Formula, System, Functional, Remark, Result
Pd_Pt in free-standing monolayer 1T-PtS2, -, DFT-HSE06, a hybrid suits the metal reservoir poorly; not checked against measurements, formation energy when neutral (from fcc Pd and fcc Pt) 0.80 eV
gas-phase dissociative ionization e⁻ + ZrF4(py) → ZrF3(py)⁺ + F + 2 e⁻, py: pyridine, B2GP-PLYP-D3(BJ)//ωB97X-D3(BJ), not checked against measurements, thermochemical threshold E_th(0 K) 12.11 eV
gas-phase dissociative electron attachment e⁻ + CoCp(NH3) → CoCp⁻ + NH3, -, B2GP-PLYP-D3(BJ)//ωB97X-D3(BJ), not checked against measurements; a structure keeps a stray imaginary mode, thermochemical threshold E_th(0 K) 0.61 eV
"In-Ga-Zn oxide (amorphous, 3:1:2 metal atomic ratio)", "In atom (with a share of the trapped electrons; neighbours O at 2.13, 2.17, 2.39 and 2.42 Å; nearest metal Zn at 2.63 Å; 2.0 Å from the defect) at an O vacancy (charge 0; the missing O was bonded to 3 In and 1 Zn; nearest metals Zn at 1.5 Å, In at 2.0 Å, In at 2.4 Å, In at 2.7 Å and In at 3.4 Å)", DFT-r2SCAN, "such values missed their lab check, which had only other elements; a learned potential made the glass; includes a lasting rearrangement of the glass", C_Q(¹¹⁵In) -341 MHz; asymmetry parameter η of the electric field gradient tensor 0.55